Calculated properties

Crystal & System & Theory & Remark & Principal ²⁷Al hyperfine value (smallest in size) [MHz] & Principal ²⁷Al hyperfine value (middle in size) [MHz] & Principal ²⁷Al hyperfine value (largest in size) [MHz] \\
\hline
corundum (Al2O3) & Mn_Al, charge -1, spin 5/2, about C3 symmetry, nucleus: Al with 6 O at 1.83 to 2.02 Å, 2.82 Å from the atom with the most spin, mean of 3 alike & hybrid DFT (HSE06) & the isotropic part lacks core polarization & -0.57 & -0.61 & 1.90 \\